Computed values

1. a free-standing (100) film of 6 cation layers cut from θ (C2/m) Al2O3, indexed on a 11.8 × 2.9 × 5.6 Å cell, 2×1 cell, with 1 H2O taken up on each face per 33 Å² cell: LDA on r²SCAN+rVV10 geometries (remark: not checked against measurements) 0 K formation energy E_f relative to bulk corundum (R-3c) and H2O(g) 202.1 meV per cation, energy of the crystal that it was cut from relative to the bulk α (corundum, R-3c) phase 127.8 meV per cation